Simulation summary

[PBEsol] RaCd2P2 (space group I4/mmm): formation energy = -0.51 eV/atom
[r²SCAN+D3(BJ)-ATM] (11-20) Zr3MoAl2N2 surface (space group P3m1), 6.4 Å thick: work function = 3.13 eV
[HSE06] Cu2HgSnTe4 (space group I-42m), nickel substituting for mercury, on 1 of 4 sublattice sites: calculated gap between filled and empty levels = 0.000 eV
[TPSSh] In4Al2P2SbAs3 (space group Pm) (remark: doubtful: it includes the strain energy of another functional's geometry): energy of mixing from In2AlPAs2 and In2AlPSb2 in the Pm structure = 12.04 meV/atom
[r²SCAN+D4] Ag2CdSiSSe3 (space group Cm), copper substituting for cadmium, on 1 of 4 sublattice sites (remark: doubtful: the moment doesn't fit the electron count, so bands are partly filled on this k-mesh): net spin moment of the cell = 0.659 μB, largest spin moment on one atom = 0.199 μB
[r2SCAN] Cu5Al2 (space group R-3m): formation energy = -0.05 eV/atom
[vdW-DF2] HfNiZn11 (space group P-1), neutral zinc vacancy defect (next to 2 Ni and 8 Zn), 26 atoms per supercell, pure elements as reference (remark: doubtful: it includes the strain energy of another functional's geometry): formation energy = -0.59 eV
[PBEsol] Pt2Te3 (space group R-3m), nickel substituting for platinum (next to 6 Te), on 1 of 16 sublattice sites: substitution energy = 0.62 eV
[r2SCAN] TiMnCoGe (space group F-43m), neutral germanium-on-cobalt antisite defect, 32-atom supercell: mean outward shift of the defect site's first shell of neighbours = 0.069 Å, largest shift of a host atom = 0.109 Å
[PBEsol] Hg2Zn3Se5 (space group Imm2), (100) surface, 6.2 Å film: electron affinity = 4.21 eV
[PET-MAD-S 1.6 (machine-learned potential)] ordered Ta0.25Nb0.75As0.5P0.5 (space group Cm): shear modulus (Hill average) = 96.63 GPa, Young's modulus (Hill average) = 242.4 GPa, highest zone-centre vibration of the computed cell = 370.4 cm⁻¹, energy of mixing from Nb2AsP and Ta2AsP in the Cm structure = -2.028 meV/atom, Poisson's ratio (Hill average) = 0.254, longitudinal speed of sound in a polycrystal = 5.930 km/s
[PBEsol] BaPdO3 (space group C2/m), (100) surface, 9.7 Å film: ionization potential = 3.82 eV